Simulation summary

- 3C-SiC in F-43m, Gd on Si's site, charge -1, no free-carrier scattering, 1e20 defects/cm³: r²SCAN + T-matrix and Boltzmann transport (remark: this method missed its lab check on dopants that give free carriers; the defect's scattering is probably a little low) κ_L reduction at 300 K 66 %, defect-induced thermal resistivity at 300 K 3.9 m K/kW
- AlN, point defect Zn(i), neutral, 1e20 defects/cm³, averaged over directions: r²SCAN + T-matrix and Boltzmann transport (remark: this method missed its lab check) κ_L reduction at 300 K 67 %, defect-induced thermal resistivity at 300 K 5.9 m K/kW
- Si, point defect Ta(Si), charge -1, 2 unpaired electrons, no free-carrier scattering, 1e20 defects/cm³: r²SCAN + T-matrix and Boltzmann transport (remark: this method missed its lab check on dopants that give free carriers; leaves out scattering by the defect's spin or reorientation) κ_L reduction at 300 K 68 %, defect-induced thermal resistivity at 300 K 13 m K/kW
- α-Ga2O3 in R-3c, Sb on Ga's site, charge +2, no free-carrier scattering, 1e20 defects/cm³, averaged over directions: PBEsol (partly with r²SCAN force constants) + T-matrix and Boltzmann transport (remark: the same calculation in r2SCAN missed its lab check on dopants that give free carriers; the defect's scattering is probably a little low) κ_L reduction at 300 K 6.4 %, defect-induced thermal resistivity at 300 K 4.5 m K/kW
- zinc-blende InP in F-43m, Bi on In's site, neutral, 1e20 defects/cm³: PBEsol (partly with r²SCAN force constants) + T-matrix and Boltzmann transport (remark: the same calculation in r2SCAN missed its lab check; from a small supercell, whose images affect the defect strongly) κ_L reduction at 300 K 67 %, defect-induced thermal resistivity at 300 K 40 m K/kW
- MgO in Fm-3m, Rh on Mg's site, charge +1, no free-carrier scattering, 1e20 defects/cm³: r²SCAN + T-matrix and Boltzmann transport (remark: this method missed its lab check on dopants that give free carriers; the defect's scattering is probably a little low) κ_L reduction at 300 K 22 %, defect-induced thermal resistivity at 300 K 5.4 m K/kW
- wurtzite GaN in P63mc, interstitial Li, charge +1, no free-carrier scattering, 1e20 defects/cm³, averaged over directions: PBEsol (partly with r²SCAN force constants) + T-matrix and Boltzmann transport (remark: the same calculation in r2SCAN missed its lab check on dopants that give free carriers; the defect's scattering is probably a little low) κ_L reduction at 300 K 32 %, defect-induced thermal resistivity at 300 K 2.1 m K/kW
- alpha-Al2O3 in R-3c, point defect Na(Al), charge -2, no free-carrier scattering, 1e20 defects/cm³, averaged over directions: HSE06 (partly with r²SCAN force constants) + T-matrix and Boltzmann transport (remark: the same calculation in r2SCAN missed its lab check on dopants that give free carriers; the defect's scattering is probably a little low) κ_L reduction at 300 K 14 %, defect-induced thermal resistivity at 300 K 4.2 m K/kW